Calculated properties

orthorhombic TiBrI2 in Ama2 by PBEsol+SOC (remark: doubtful: the k-mesh, or the interpolation on it, may be too coarse) → DOS near E_F (about ±0.2 eV) 1.165 states/eV per atom, maximum site-projected spin moment 0.446 Bohr magnetons